formula & symmetry & case & method & result \\
\hline
LaTi$_{2}$Pd$_{2}$ & No. 12 & double counting: fixed, bands: pbesol, kelvin: 600 & PBEsol+DMFT at 600 K with a fixed double counting, paramagnetic & paramagnet's gap by DMFT 0.0 eV; mass enhancement by DMFT 1.38; electronic heat capacity coefficient γ by DMFT, per formula unit 25.7 mJ/(mol K²); lasting local moment by DMFT 0.53 μB; instantaneous local moment by DMFT 1.722 μB \\
Ba$_{5}$B$_{4}$TeO$_{14}$ & No. 128 & - & hybrid DFT (HSE06) & calculated band gap 4.7 eV \\